With a collision-limit estimate on PBE0-D3(BJ), we obtain for the gas-phase reaction IrCp(CO)(thf) → IrCp(CO) + THF (thf: tetrahydrofuran) (remark: not checked against measurements; a ground state's spin is unsure) a log10 of an upper bound on the high-pressure rate constant in s⁻¹ at 200 °C of 8.7, a log10 of an upper bound on the high-pressure rate constant in s⁻¹ at 300 °C of 10.6 and a log10 of an upper bound on the high-pressure rate constant in s⁻¹ at 400 °C of 11.9. Calculations on the gas-phase reaction Co(acac)(CO)2 → Co(acac)(CO) + CO (acac: acetylacetonato) with a collision-limit estimate on ωB97M(2)//PBE0-D3(BJ) (remark: not checked against measurements; a ground state's spin is unsure) yield a log10 of an upper bound on the high-pressure rate constant in s⁻¹ at 200 °C of 5.7, a log10 of an upper bound on the high-pressure rate constant in s⁻¹ at 300 °C of 7.7 and a log10 of an upper bound on the high-pressure rate constant in s⁻¹ at 400 °C of 9.1. Calculations on the gas-phase reaction AlEt3(NH3) → AlEt3 + NH3 with a collision-limit estimate on ωB97M-V//PBE0-D3(BJ) (remark: not checked against measurements) yield a log10 of an upper bound on the high-pressure rate constant in s⁻¹ at 200 °C of 6.6, a log10 of an upper bound on the high-pressure rate constant in s⁻¹ at 300 °C of 8.4 and a log10 of an upper bound on the high-pressure rate constant in s⁻¹ at 400 °C of 9.7. Calculations on the gas-phase reaction InMe2(NSi2H6) → InMe2 + NSi2H6 (NSi2H6: disilylamido) with a collision-limit estimate on ωB97M-V//PBE0-D3(BJ) (remark: not checked against measurements) yield a log10 of an upper bound on the high-pressure rate constant in s⁻¹ at 200 °C of -20.0, a log10 of an upper bound on the high-pressure rate constant in s⁻¹ at 300 °C of -13.0 and a log10 of an upper bound on the high-pressure rate constant in s⁻¹ at 400 °C of -8.1. With a collision-limit estimate on PBE0-D3(BJ), we obtain for the gas-phase reaction Co(SiH3)(CO)4 → Co(SiH3)(CO)3 + CO (remark: not checked against measurements) a log10 of an upper bound on the high-pressure rate constant in s⁻¹ at 200 °C of 1.0, a log10 of an upper bound on the high-pressure rate constant in s⁻¹ at 300 °C of 4.0 and a log10 of an upper bound on the high-pressure rate constant in s⁻¹ at 400 °C of 6.1. Calculations on the gas-phase reaction BaH2 → BaH + H with a collision-limit estimate on ωB97M-V//PBE0-D3(BJ) (remark: not checked against measurements) yield a log10 of an upper bound on the high-pressure rate constant in s⁻¹ at 200 °C of -12.3, a log10 of an upper bound on the high-pressure rate constant in s⁻¹ at 300 °C of -7.5 and a log10 of an upper bound on the high-pressure rate constant in s⁻¹ at 400 °C of -4.1. With a collision-limit estimate on CCSD(T)//PBE0-D3(BJ), we obtain for the gas-phase reaction Zn(tfac)2 → Zn(tfac) + tfac (tfac: trifluoroacetylacetonato) (remark: not checked against measurements) a log10 of an upper bound on the high-pressure rate constant in s⁻¹ at 200 °C of -27.6, a log10 of an upper bound on the high-pressure rate constant in s⁻¹ at 300 °C of -19.0 and a log10 of an upper bound on the high-pressure rate constant in s⁻¹ at 400 °C of -13.1. Calculations on the gas-phase reaction YCp3(NHMe2) → YCp3 + HNMe2 with a collision-limit estimate on ωB97M(2)//PBE0-D3(BJ) (remark: not checked against measurements) yield a log10 of an upper bound on the high-pressure rate constant in s⁻¹ at 200 °C of 9.9, a log10 of an upper bound on the high-pressure rate constant in s⁻¹ at 300 °C of 11.4 and a log10 of an upper bound on the high-pressure rate constant in s⁻¹ at 400 °C of 12.3. With a collision-limit estimate on CCSD(T)//PBE0-D3(BJ), we obtain for the gas-phase reaction TaCl4(NH2) → TaCl3(NH2) + Cl (remark: not checked against measurements) a log10 of an upper bound on the high-pressure rate constant in s⁻¹ at 200 °C of -23.8, a log10 of an upper bound on the high-pressure rate constant in s⁻¹ at 300 °C of -16.5 and a log10 of an upper bound on the high-pressure rate constant in s⁻¹ at 400 °C of -11.4. Calculations on the gas-phase reaction MgBr → Mg + Br with a collision-limit estimate on ωB97M-V//PBE0-D3(BJ) (remark: not checked against measurements) yield a log10 of an upper bound on the high-pressure rate constant in s⁻¹ at 200 °C of -11.7, a log10 of an upper bound on the high-pressure rate constant in s⁻¹ at 300 °C of -7.2 and a log10 of an upper bound on the high-pressure rate constant in s⁻¹ at 400 °C of -4.1. Calculations on the gas-phase reaction AsMe2 → AsMe + Me with a collision-limit estimate on PBE0-D3(BJ) (remark: not checked against measurements) yield a log10 of an upper bound on the high-pressure rate constant in s⁻¹ at 200 °C of -10.1, a log10 of an upper bound on the high-pressure rate constant in s⁻¹ at 300 °C of -5.3 and a log10 of an upper bound on the high-pressure rate constant in s⁻¹ at 400 °C of -2.0. With a collision-limit estimate on CCSD(T)//PBE0-D3(BJ), we obtain for the gas-phase reaction AlBr3(C2H4) → AlBr3 + C2H4 (remark: not checked against measurements) a log10 of an upper bound on the high-pressure rate constant in s⁻¹ at 200 °C of 11.9 and a log10 of an upper bound on the high-pressure rate constant in s⁻¹ at 300 °C of 12.8. With a collision-limit estimate on CCSD(T)//PBE0-D3(BJ), we obtain for the gas-phase reaction LaCp2(NHMe) → LaCp2 + NHMe (remark: not checked against measurements; a large T1 diagnostic) a log10 of an upper bound on the high-pressure rate constant in s⁻¹ at 200 °C of -22.8, a log10 of an upper bound on the high-pressure rate constant in s⁻¹ at 300 °C of -15.7 and a log10 of an upper bound on the high-pressure rate constant in s⁻¹ at 400 °C of -10.7. Calculations on the gas-phase reaction GaH2(NEt2) → GaH2 + NEt2 with a collision-limit estimate on PBE0-D3(BJ) (remark: not checked against measurements) yield a log10 of an upper bound on the high-pressure rate constant in s⁻¹ at 200 °C of -16.2, a log10 of an upper bound on the high-pressure rate constant in s⁻¹ at 300 °C of -10.1 and a log10 of an upper bound on the high-pressure rate constant in s⁻¹ at 400 °C of -5.8. With a collision-limit estimate on ωB97M(2)//PBE0-D3(BJ), we obtain for the gas-phase reaction GeH3(SH) → GeH3 + SH (remark: not checked against measurements) a log10 of an upper bound on the high-pressure rate constant in s⁻¹ at 200 °C of -19.0, a log10 of an upper bound on the high-pressure rate constant in s⁻¹ at 300 °C of -12.7 and a log10 of an upper bound on the high-pressure rate constant in s⁻¹ at 400 °C of -8.3. With a collision-limit estimate on CCSD(T)//PBE0-D3(BJ), we obtain for the gas-phase reaction Se(OtBu)2 → Se(OtBu) + OtBu (remark: not checked against measurements) a log10 of an upper bound on the high-pressure rate constant in s⁻¹ at 200 °C of -7.4, a log10 of an upper bound on the high-pressure rate constant in s⁻¹ at 300 °C of -2.5 and a log10 of an upper bound on the high-pressure rate constant in s⁻¹ at 400 °C of 0.9.